First-principles data

We ran r2SCAN ΔSCF on r2SCAN+rVV10 geometries on a C atom (bonded to 3 H and Si; one of 2 alike) of intact adsorbed SiMe2(NMe2)2 on clean (0001) surface of ruthenium (coverage 0.99 × 10¹⁴ cm⁻²) (remark: not checked against measurements) and found that its initial-state part of the C 1s shift (relative to C bonded to 3 H and Si in gaseous SiMe2(NMe2)2, after adding the adsorbate-free surface's work function) is 2.28 eV.